At the r2SCAN+rVV10 level, layered hexagonal (held flat) GaN with Sc on 16.7% of the cation sites (clamped to the wurtzite phase's (0001) plane at -1% biaxial strain, one quasi-random Ga40Sc8N48 cell) shows a unit-cell volume per cation site of 22.51 Å³, a c/a lattice parameter ratio of 1.583 and a mean of the two in-plane normal stresses (positive in tension) of -25.0 GPa.